We ran r2SCAN meta-GGA on Sc₃SiC (space group No. 221) and found that its average interband ε₂ between 800 and 2500 nm is 8.6.

When MoFe₄Cu (space group No. 216) is calculated with r2SCAN meta-GGA (remark: metallic, and in good metals electrons carry most of the heat), the Pugh's ratio B/G is 1.68, the longitudinal sound velocity vL is 6.01 km/s, the transverse wave speed cT is 3.46 km/s, the mean sound speed is 3.84 km/s, the Debye temperature θD is 497 K and the κ_min is 1.4 W/m·K.

When Ca2MgPd2 (space group C2/c) is calculated with r2SCAN meta-GGA, the average volume per atom is 23 A^3/atom.

We ran r2SCAN meta-GGA on ThGa (space group No. 62) and found that its magnetization is 0.077 T and its spin polarization at EF is -9 %.

We ran r2SCAN meta-GGA on MgAl₂O₄ (space group No. 8) and found that its number of electrons in occupied 3p states per Al atom is 0.7, its occupied Al 3p band center relative to the valence band maximum is -3.75 eV, its number of electrons in occupied 2p states per O atom is 5.3 and its occupied O 2p band center relative to the valence band maximum is -2.53 eV.

When Au₅GaAl (space group No. 74) is calculated with r2SCAN meta-GGA, the E_form is -0.1 eV atom⁻¹.

We ran HSE06 hybrid DFT on Sr₃PbF₈ (space group No. 139) and found that its calculated electronic band gap is 6.8 eV.

We ran r2SCAN meta-GGA on Ba₃Zn₄Al₄ (space group No. 217) (remark: metallic, and in good metals electrons carry most of the heat) and found that its Pugh's ratio B/G is 1.54, its longitudinal sound velocity vL is 4.12 km/s, its transverse wave speed cT is 2.43 km/s, its mean sound speed is 2.69 km/s, its Debye temperature θD is 273 K and its κ_min is 0.58 W/m·K.